| compound | symmetry | case | theory | remark | result |
|---|---|---|---|---|---|
| platinum at the coincidence-lattice interface of copper (111) with the nitrogen-terminated (0001) face of WC-type TaN | - | one solute atom per 0.66 nm², matched at 4:3 surface cells, rotated by 30°, TaN strained by -0.6% and -0.6% | DFT (r2SCAN) | not checked against measurements; an idealized interface, with no sites tried inside the TaN; the fracture surfaces are metastable; the host has moments that may be an artifact | solute free-surface segregation energy, TaN fracture surface vs bulk Cu substitutional site (negative if favourable) 2.08 eV |
| a-InGaZnO (In:Ga:Zn = 3:2:1) | - | Ga atom (bonded to 5 O; to 4 O without the defect; 3.93 Å from the defect) at an O vacancy holding two H (charge 0; as two H on metals; the missing O was bonded to 3 In and 1 Ga; nearest metals In at 2.1 Å, Ga at 2.2 Å, In at 2.4 Å, In at 2.4 Å and Ga at 3.7 Å) | HSE06 on r2SCAN geometries | such values missed their lab check; a learned potential made the glass | NQCC C_Q for Ga-71 -8.3 MHz |
| Ta2AlC | P63/mmc | Pt migration by the vacancy mechanism, on Al's site, paired with a vacancy of Al | optB86b-vdW on r2SCAN geometries | the same calculation in r2SCAN missed its lab check; diffusion in real samples may be far faster | activation energy of diffusion with equilibrium vacancies, referenced to bulk Al 3.65 eV |
| a-CaMgSi2O6 | - | reaction Ca-O + H2 → Ca-H + H-O of one molecule with one Ca-O bond, at one 2.36 Å bond picked as typical, with the attacked Ca bonded to 6 O, and the leaving O to 1 Si, 1 Mg and 1 Ca at angles of 104° and 129° to the bond | r2SCAN+rVV10 | this method missed its lab check on reaction energies; a learned potential made the glass; other bonds change too; the search is unsure in glasses with a metal; the attacked bond doesn't fully break | ΔG of reaction at 25 °C, 1 bar per gas 2.80 eV; ΔG of reaction at 400 °C, 1 bar per gas 3.31 eV; ΔG of reaction at 900 °C, 1 bar per gas 3.99 eV |
| Ti atom occupying an Ta site in amorphous Ni50Ta50 | - | mean over sites | DFT (r2SCAN) | a learned potential made the glass | Bader charge on the Ti atom 1.17 e; V_B(Ti) 10.2 Å³; magnetic moment per Ti atom 0.1 μ_B; d_NN of Ti 2.43 Å |
| tetragonal (P42/nmc) HfO2 with N on 3.12% of the anion sites and H on 3.12% of the anion sites | - | stress-free, Hf32O60N2H2 cell | hybrid DFT (HSE06) | not checked against measurements; the tetragonal cell is distorted, and is tetragonal only on average | average ion-clamped dielectric constant ε_∞ 4.54 |
| hydroxylated monoclinic ZrO2(-111), with 4.5 bridging OH per nm² | - | N atom (bonded to 2 C and Zr, and to Zr of the surface; one of 2 alike) of intact adsorbed Zr(NMe2)4, coverage 0.75 per nm² | HSE06 ΔSCF on r2SCAN+rVV10 geometries | its lab check passed, but had no case like this; a bond of the surface opens | N 1s core ionization energy (relative to the vacuum level of the surface with no adsorbate, calibrated using one experimental peak) 402.47 eV |
| tungsten(IV) selenide (WSe2) | - | tungsten recoil atom, 2H polytype, bonded to 6 Se, 150-atom cell at 0 K, at r2SCAN+rVV10's lattice, kicked along [-0.32 1 -0.68 -0.47], 16° from pointing at a bonded neighbour, on a line that passes 0.7 Å from the Se atom 2.4 Å ahead, one trajectory after a recoil of 29.7 eV | r2SCAN molecular dynamics | - | distance of the primary knock-on atom (PKA) from its initial position at 94.43 fs 2.76 Å; distance of the primary knock-on atom (PKA) from its initial position at 142.3 fs 3.55 Å; distance of the primary knock-on atom (PKA) from its initial position at 209.8 fs 4.03 Å; distance of the primary knock-on atom (PKA) from its initial position at 318.81 fs 4.00 Å; distance of the primary knock-on atom (PKA) from its initial position at 469.8 fs 3.96 Å; distance of the primary knock-on atom (PKA) from its initial position at 709.74 fs 3.06 Å |